First-principles data

[rev-vdW-DF2] Mo lattice self-diffusion (remark: the same calculation in r2SCAN missed its lab check): migration barrier of the Mo vacancy = 1.19 eV, migration barrier of the Mo self-interstitial = -0.01 eV
[rev-vdW-DF2] Mo self-diffusion along the metastable form of the coincidence interface of Mo(110) with two sheets of graphene, 16:22 interface supercell, layers twisted by 6.2°, graphene lattice strained -0.1% and -2.6% (remark: the same calculation in r2SCAN missed its lab check; an idealized interface; the clean interface may be only metastable): Em(V_Mo) along [-111] = 1.51 eV, Em(V_Mo) along [1-12] = 1.51 eV, Em^SIA along [-111] for Mo = 0.83 eV, Em^SIA along [1-12] for Mo = 0.83 eV